## substitutional Ti on Al sites at the Σ3 (112)[1-10] STGB in CsCl-structured NiAl, segregant areal density 1.24 nm^-2
LAK + Landauer transport results
remark: the same calculation in r2SCAN missed its lab check on pure metals' clean boundaries; may not be converged
specific resistance added to the clean boundary's: 0.123 fΩ m²
specific resistance: 0.429 fΩ m²
mean electron reflection probability: 31.0 %
Landauer conductance per area: 0.7215 ×10¹⁵ S/m²

## interstitial O atom at the asymmetric 53° (12 -10 -2 3)/(-4 -6 10 13) GB in hcp Ru, ML-potential energy ranking 30 of 161 (1 = lowest energy), solute loading 0.77 atoms per nm²
LAK + Landauer transport results
remark: the same calculation in r2SCAN missed its lab check on pure metals' clean boundaries
specific resistance added to the clean boundary's: 0.028 fΩ m²
specific resistance: 0.823 fΩ m²
mean electron reflection probability (incident from the (12 -10 -2 3) grain): 53.1 %
mean electron reflection probability (incident from the (-4 -6 10 13) grain): 60.2 %
Landauer conductance per area: 0.6885 ×10¹⁵ S/m²

## Mg-decorated Σ5 (210)[001] symmetric tilt grain boundary in bcc Mo, Mo-site substitution, solute areal density 1.13 nm⁻²
PBEsol + Landauer transport results
remark: the same calculation in r2SCAN missed its lab check on pure metals' clean boundaries; may not be converged
specific resistance added to the clean boundary's: 0.045 fΩ m²
specific resistance: 0.952 fΩ m²
mean electron reflection probability: 54.4 %
Landauer conductance per area: 0.5712 ×10¹⁵ S/m²

## N-decorated asymmetric Σ75 (3 -4 0)/(2 -11 10) GB (52.2°) in fcc Cu, minimum-energy arrangement found, solute density 4.17 atoms nm⁻²
r²SCAN + Landauer transport results
remark: this method missed its lab check on pure metals' clean boundaries; the solute changed the boundary's structure
specific resistance added to the clean boundary's: 0.512 fΩ m²
specific resistance: 0.708 fΩ m²
mean electron reflection probability: 45.3 %
Landauer conductance per area: 0.6392 ×10¹⁵ S/m²

## Si at the Σ7(321)[-111] symmetric tilt GB in fcc Rh, Rh-site substitution, solute areal density 3.7 nm⁻²
LAK + Landauer transport results
remark: the same calculation in r2SCAN missed its lab check on pure metals' clean boundaries; the solute changed the boundary's structure; may not be converged
specific resistance added to the clean boundary's: -0.049 fΩ m²
specific resistance: 0.446 fΩ m²
mean electron reflection probability: 50.9 %
Landauer conductance per area: 1.142 ×10¹⁵ S/m²

## Ti at the Σ5 (210)[001] symmetric tilt grain boundary in fcc Ir, substituting for Ir, 6.05 solute atoms per nm²
r²SCAN + Landauer transport results
remark: this method missed its lab check on pure metals' clean boundaries; may not be converged
specific resistance added to the clean boundary's: 0.699 fΩ m²
specific resistance: 1.15 fΩ m²
mean electron reflection probability: 70.3 %
Landauer conductance per area: 0.6089 ×10¹⁵ S/m²

## substitutional S on the Ru site of the Σ9(221)[1-10] symmetric tilt grain boundary in CsCl-type RuAl, segregant areal density 3.75 nm^-2
r²SCAN + Landauer transport results
remark: this method missed its lab check on pure metals' clean boundaries; the solute changed the boundary's structure; may not be converged
specific resistance added to the clean boundary's: 0.878 fΩ m²
specific resistance: 1.73 fΩ m²
mean electron reflection probability: 70.4 %
Landauer conductance per area: 0.4074 ×10¹⁵ S/m²

## S substituting for Si at the Σ9 (221)[1-10] symmetric tilt grain boundary in fluorite CoSi2, segregant areal density 2.36 nm^-2
PBEsol + Landauer transport results
remark: the same calculation in r2SCAN missed its lab check on pure metals' clean boundaries; may not be converged
specific resistance added to the clean boundary's: -0.11 fΩ m²
specific resistance: 1.79 fΩ m²
mean electron reflection probability: 59.5 %
Landauer conductance per area: 0.3323 ×10¹⁵ S/m²